Simulation summary

Q: What does r2SCAN give for HfO8SiTi2 [No. 44]?
A: The average volume per atom is 10 Å3/atom.